Calculations on a W<sub>Si</sub> center in trigonal TaSi<sub>2</sub> in #151 (1 out of 18) with OFR2 yield an electronic DOS in a window of about ±0.4 eV centered on the Fermi energy of 0.336 states/eV per atom.
With LDA, we obtain for the (10-10) surface plane of hexagonal Hf<sub>5</sub>In in #189 (slab thickness = 14.1 Å) (remark: doubtful: it includes the strain energy of another functional's geometry) a surface energy of 2.5 J/m^2.
Calculations on the (110) surface plane of orthorhombic TaWN<sub>2</sub> in #36 (slab thickness = 12.2 Å) with PBEsol yield an electronic DOS in a window of about ±0.2 eV centered on the Fermi energy of 0.410 states/eV per atom.
With PBEsol, we obtain for monoclinic ordered Ga<sub>0.5</sub>Al<sub>0.5</sub>P in #8 (remark: doubtful) a m<sub>e</sub>* of 0.34 mₑ.
Calculations on a Mg<sub>Na</sub> center (site 1 of 2) in monoclinic Na<sub>2</sub>InRhO<sub>4</sub> in #10 (1 out of 8) with PBEsol yield a calculated largest gap near E<sub>F</sub> of 0.641 eV and a calculated highest occupied to lowest unoccupied eigenvalue gap of 0.641 eV.
Calculations on orthorhombic ScNbCo<sub>2</sub>Sb<sub>2</sub> in #31 with SOGGA (remark: doubtful: it includes the strain energy of another functional's geometry) yield an E<sub>f</sub> of -0.7 eV per atom.
Calculations on a neutral Te vacancy (site 2 of 2) in TlAsTe2 in R3m (28-atom cell, from the pure elements) with PBEsol yield a formation energy of 1.8 eV.
Calculations on Ni substituting for Cu in CuHg2InS4 in Pmn21 (1 in 4) with PBEsol yield a M<sub>tot</sub> per cell of 1.074 Bohr magnetons and a largest on-site spin moment of 0.687 Bohr magnetons.
With PBEsol, we obtain for Mg substituting for Na in juangodoyite Na2CuC2O6 in P21/c (1 in 8) (remark: doubtful) a M<sub>tot</sub> per cell of 3 Bohr magnetons.
With rVV10+SOC, we obtain for the (001) surface plane of orthorhombic UTcC<sub>2</sub> in #62 (slab thickness = 11.0 Å) (remark: doubtful: it includes the strain energy of another functional's geometry) a surface energy of 2.9 J/m^2.
Calculations on a C<sub>B</sub> center (site 1 of 3) in orthorhombic NbW<sub>2</sub>MoB<sub>4</sub> in #38 (1 out of 12) with PBEsol yield an electronic DOS in a window of about ±0.4 eV centered on the Fermi energy of 0.386 states/eV per atom.
With r2SCAN, we obtain for a S<sub>O</sub> center (site 2 of 3) in orthorhombic Sr<sub>3</sub>Hf<sub>2</sub>O<sub>7</sub> in #68 (1 out of 14) (remark: doubtful) a substitution energy of 2.2 eV.
Calculations on rhombohedral ScZrPSe in #160 with PBEsol (remark: without LO-TO splitting) yield an ω<sub>max</sub>(Γ) of 386 cm-1.
With vdW-DF, we obtain for CsRbCa2H6 in Fm-3m an E<sub>f</sub> of -0.6 eV per atom.
With WC, we obtain for a Cl<sub>P</sub> center in zincblende BP in #216 (1 out of 27) a calculated largest gap near E<sub>F</sub> of 0.413 eV and a calculated highest occupied to lowest unoccupied eigenvalue gap of 0.000 eV. When undoped BP (F-43m) is measured, the band gap is 2.0 eV (298 K).
Calculations on the (11-20) surface plane of trigonal CsTlTe in #156 (slab thickness = 12.4 Å) with HISS+SOC yield an E<sub>vac</sub> − E<sub>VBM</sub> of 4.0 eV.
Calculations on a Se<sub>Si</sub><sup>0</sup> center in tetragonal ordered Zr<sub>0.5</sub>Ti<sub>0.5</sub>SiSe in #99 (vs. pure elements, 24 atoms/cell) with PBEsol yield a formation energy of 0.7 eV.
With PET-OMAD-S (machine-learned potential), we obtain for the (101) surface plane of tetragonal Sr<sub>2</sub>PdGa<sub>10</sub> in #139 (slab thickness = 12.9 Å) a surface energy of 0.8 J/m^2.
With PBEsol, we obtain for the (100) surface plane of tetragonal ordered ZnS<sub>0.25</sub>Te<sub>0.75</sub> in #121 (slab thickness = 5.9 Å) a calculated band gap E<sub>g</sub> of 1.3 eV.
With PBEsol, we obtain for rhombohedral ordered Mg<sub>1.5</sub>Cd<sub>0.5</sub>Pt<sub>3</sub>Si in #160 a mean atomic volume of 16 Å³ per atom.
Calculations on a Zn<sub>Au</sub> center (next to 3 Au and 4 In) in trigonal Au<sub>3</sub>In<sub>4</sub>Bi<sub>3</sub> in #156 (1 out of 9) with r²SCAN+D3(BJ)-ATM yield a substitution energy of 0.2 eV.
With MACE-MPA-0 (machine-learned potential), we obtain for Ba3HfZrO7 in Cmcm a transverse acoustic velocity v<sub>T</sub> in polycrystalline form of 3.128 km/s and a Debye characteristic temperature from elastic data of 407.7 K.
With PBEsol, we obtain for hexagonal Mn in #191 an electronic DOS in a window of about ±0.4 eV centered on the Fermi energy of 1.169 states/eV per atom.
With r²SCAN+D3(BJ), we obtain for ZrPdBi in Pmma a mean atomic volume of 24 Å³ per atom.